Computed values

When Ca2HgO3 in Immm is calculated with BLYP, the speed of sound (shear waves, polycrystal) is 1.942 km s⁻¹ and the elastic Debye temperature θ_D is 265.2 K.

We ran PBEsol on In3Al2Sb4As in Imm2 and found that its speed of sound (shear waves, polycrystal) is 2.180 km s⁻¹ and its elastic Debye temperature θ_D is 230.4 K.

We ran r2SCAN on CoNiMn2 in P-6m2 and found that its speed of sound (shear waves, polycrystal) is 3.712 km s⁻¹ and its elastic Debye temperature θ_D is 569.4 K.

We ran PET-MAD-S 1.6 (machine-learned potential) on ScHf3C2Te2 in P-3m1 (P-3m1 atomic arrangement with 17% mixed pairs) and found that its speed of sound (shear waves, polycrystal) is 3.125 km s⁻¹ and its elastic Debye temperature θ_D is 394.8 K.